Computed values

Calculations on BaCo(PO4)F (P2_12_12_1) with PBEsol+DMFT at 600 K with no U on the anions yield a photon energy at which an insulator's DMFT absorption coefficient reaches 5 μm⁻¹ of 5.8 eV, a DMFT absorption coefficient at 633 nm of 0.0 per μm, a R(633 nm) from DMFT of 8 %, a PM-state gap in the DMFT optical-response calculation of 3.8 eV and a solar absorptance αs of a 200 nm thick film (DMFT) of 0.0 %.
With r2SCAN+DMFT at 600 K with no U on the anions, we obtain for CaMnSe2 (R-3m) a photon energy at which an insulator's DMFT absorption coefficient reaches 5 μm⁻¹ of 3.2 eV, a solar absorptance αs of a 200 nm thick film (DMFT) of 5.5 %, a DMFT absorption coefficient at 633 nm of 0.0 per μm, a R(633 nm) from DMFT of 19 % and a PM-state gap in the DMFT optical-response calculation of 2.5 eV.
Calculations on Mn3V2O8 (Cmce) with r2SCAN+DMFT at 600 K with no U on the anions yield a photon energy at which an insulator's DMFT absorption coefficient reaches 5 μm⁻¹ of 2.1 eV, a solar absorptance αs of a 200 nm thick film (DMFT) of 32 %, a DMFT absorption coefficient at 633 nm of 0.0 per μm, a R(633 nm) from DMFT of 22 % and a PM-state gap in the DMFT optical-response calculation of 2.0 eV.
With r2SCAN+DMFT at 600 K with no U on the anions, we obtain for Zn2Cr5(PO4)6 (P-1) a photon energy at which an insulator's DMFT absorption coefficient reaches 5 μm⁻¹ of 4.9 eV, a DMFT-calculated solar absorptivity of the insulator at a film thickness of 200 nm of 5 %, a DMFT absorption coefficient at 633 nm of 0.0 per μm, a R(633 nm) from DMFT of 9 % and a PM-state gap in the DMFT optical-response calculation of 2.1 eV.
Calculations on Mg3NiO4 (Pm-3m) with r2SCAN+DMFT at 600 K with no U on the anions yield a photon energy at which an insulator's DMFT absorption coefficient reaches 5 μm⁻¹ of 4.7 eV, a DMFT-calculated solar absorptivity of the insulator at a film thickness of 200 nm of 0.00 %, a DMFT absorption coefficient at 633 nm of 0.0 per μm, a R(633 nm) from DMFT of 9 % and a PM-state gap in the DMFT optical-response calculation of 3.5 eV.
With PBEsol+DMFT at 600 K with no U on the anions, we obtain for Fe2P2O7 (P-1) a photon energy at which an insulator's DMFT absorption coefficient reaches 5 μm⁻¹ of 5.8 eV, a DMFT absorption coefficient at 633 nm of 0.0 per μm, a R(633 nm) from DMFT of 8 %, a PM-state gap in the DMFT optical-response calculation of 3.1 eV and a DMFT-calculated solar absorptivity of the insulator at a film thickness of 200 nm of 0.00 %.
With r2SCAN+DMFT at 600 K with no U on the anions, we obtain for MgV2O5 (Cmcm) a photon energy at which an insulator's DMFT absorption coefficient reaches 5 μm⁻¹ of 1.9 eV, a DMFT-calculated solar absorptivity of the insulator at a film thickness of 200 nm of 36 %, a DMFT absorption coefficient at 633 nm of 6.3 per μm and a R(633 nm) from DMFT of 14 %.
With PBEsol+DMFT at 600 K with no U on the anions, we obtain for FeO (Immm) a photon energy at which an insulator's DMFT absorption coefficient reaches 5 μm⁻¹ of 3.3 eV, a DMFT absorption coefficient at 633 nm of 0.2 per μm, a R(633 nm) from DMFT of 13 %, a PM-state gap in the DMFT optical-response calculation of 1.0 eV and a DMFT-calculated solar absorptivity of the insulator at a film thickness of 200 nm of 9 %.
With PBEsol+DMFT at 600 K with no U on the anions, we obtain for Bi2Fe4O9 (Pbam) a photon energy at which an insulator's DMFT absorption coefficient reaches 5 μm⁻¹ of 2.6 eV, a DMFT absorption coefficient at 633 nm of 1.3 per μm, a R(633 nm) from DMFT of 16 %, a PM-state gap in the DMFT optical-response calculation of 1.6 eV and a DMFT-calculated solar absorptivity of the insulator at a film thickness of 200 nm of 24 %. In experiments on it, the band gap is 2.1 eV (approximate value).
Calculations on Fe2O3 (Ia-3) with PBEsol+DMFT at 600 K with no U on the anions yield a photon energy at which an insulator's DMFT absorption coefficient reaches 5 μm⁻¹ of 3.3 eV, a DMFT absorption coefficient at 633 nm of 0.0 per μm, a R(633 nm) from DMFT of 11 %, a PM-state gap in the DMFT optical-response calculation of 3.1 eV and a solar absorptance αs of a 200 nm thick film (DMFT) of 3.6 %. In experiments on it, the band gap is 1.9 eV (β).
With r2SCAN+DMFT at 600 K with no U on the anions, we obtain for NiMnSc2O6 (P2_1/c) a photon energy at which an insulator's DMFT absorption coefficient reaches 5 μm⁻¹ of 2.5 eV, a solar absorptance αs of a 200 nm thick film (DMFT) of 17.4 %, a DMFT absorption coefficient at 633 nm of 0.0 per μm, a R(633 nm) from DMFT of 18 % and a PM-state gap in the DMFT optical-response calculation of 2.3 eV.
Calculations on ZnNiSi2O6 (C2/c) with r2SCAN+DMFT at 600 K with no U on the anions yield a photon energy at which an insulator's DMFT absorption coefficient reaches 5 μm⁻¹ of 5.6 eV, a DMFT-calculated solar absorptivity of the insulator at a film thickness of 200 nm of 0.00 %, a DMFT absorption coefficient at 633 nm of 0.0 per μm, a R(633 nm) from DMFT of 7 % and a PM-state gap in the DMFT optical-response calculation of 3.8 eV.